Simulation summary

ωB97X-D3(BJ) gives the gas-phase protolysis VOCl3 + CH3CH(CH3)OH → VO(CH3CH(CH3)O)Cl2 + HCl an activation entropy at 298 K and 1 bar (from separated reactants, singlet path) of -176.8 J/(mol K) and a zero-point contribution to the activation enthalpy (from separated reactants, singlet path) of -10.5 kJ/mol. ωB97X-D3(BJ) predicts that the protonolysis reaction MoOClI3(g) + HI(g) → MoOI4(g) + HCl(g) has an activation entropy at 298 K and 1 bar (from separated reactants, singlet path) of -158.5 J/(mol K) and a zero-point contribution to the activation enthalpy (from separated reactants, singlet path) of -0.7 kJ/mol. ωB97X-D3(BJ) gives the gas-phase silylation GeCl4 + Si2Cl6 → GeCl3SiCl3 + SiCl4 an activation entropy at 298 K and 1 bar (from separated reactants, singlet path) of -177.4 J/(mol K) and a zero-point contribution to the activation enthalpy (from separated reactants, singlet path) of 1.0 kJ/mol. ωB97X-D3(BJ) gives the protonolysis reaction TaI5(g) + H2O2(g) → Ta(OOH)I4(g) + HI(g) an activation entropy at 298 K and 1 bar (from separated reactants, singlet path) of -174.4 J/(mol K) and a zero-point contribution to the activation enthalpy (from separated reactants, singlet path) of -9.4 kJ/mol. ωB97X-D3(BJ) gives V(N(CH3)2)4(g) + N2H4(g) → V(N(CH3)2)3(NH2NH)(g) + HN(CH3)2(g) an activation entropy at 298 K and 1 bar (from separated reactants, doublet path) of -179.6 J/(mol K) and a zero-point contribution to the activation enthalpy (from separated reactants, doublet path) of -0.8 kJ/mol. ωB97X-D3(BJ) predicts that the gas-phase ligand exchange TaH2Br3 + SiH4 → TaH3Br2 + SiH3Br has an activation entropy at 298 K and 1 bar (from separated reactants, singlet path) of -144.3 J/(mol K) and a zero-point contribution to the activation enthalpy (from separated reactants, singlet path) of 7.1 kJ/mol.